Within r2SCAN+rVV10 on rescaled r2SCAN geometries, the bound vacancy–helium pair in metallic rhodium in Fm3̄m (remark: not checked against measurements) is found to have a base-10 logarithm of the number of vacancies per host atom needed to bind half of the helium atoms at 100 °C of -48.9, a base-10 logarithm of the number of vacancies per host atom needed to bind half of the helium atoms at 400 °C of -26.7 and a base-10 logarithm of the number of vacancies per host atom needed to bind half of the helium atoms at 800 °C of -16.5. the gas-phase DI channel e⁻ + GaH₂(AsH₃) → 2e⁻ + GaH(AsH₃)⁺ + H was studied in PBE0-D3(BJ)//ωB97X-D3(BJ) (remark: not checked against measurements), where its minimum energy thermochemically required for the reaction at 0 K equals 9.15 eV. As measured, Ga2O3 (C2/m) has a defect level below the conduction band of 2.25 eV (single crystal, for Ir, deep donor, Ir3+/Ir4+, Ga(II) site, optical threshold, photoinduced IR absorption). Ir_Ga in monoclinic gallia (on the 4i site with 6 O neighbours at a mean 2.00 Å) was studied in DD-RSH-CAM (remark: spin-orbit coupling matters here, and is left out; less sure for a partly filled d or f shell; the host's gap may be too wide), where its ε(+/2+) − E_v equals 1.84 eV, its E_c − ε(+/2+) equals 3.90 eV, its ε(0/+) − E_v equals 3.18 eV and its donor ionization energy (0/+) equals 2.57 eV. Within CCSD(T)//ωB97X-D3(BJ), the gas-phase dissociative ionization e⁻ + GeMe3(OH) → GeMe2(OH) + CH3⁺ + 2 e⁻ (remark: not checked against measurements) is found to have a minimum energy thermochemically required for the reaction at 0 K of 13.27 eV.